Calculated properties

With PBE0-D3(BJ), we obtain for the gas-phase reaction Cu(acac)(C2Me2) → Cu(acac) + butyne (C2Me2: 2-butyne, acac: acetylacetonato, butyne: 2-butyne) a Cu-C bond length to the leaving ligand in the reactant of 1.927 Å, a summed Wiberg-Mayer bond order to the departing ligand of 0.74, a net Bader charge on the leaving group in the reactant of -0.04 e and a bond snapping energy (electronic, unrelaxed fragments) of 223 kJ mol⁻¹.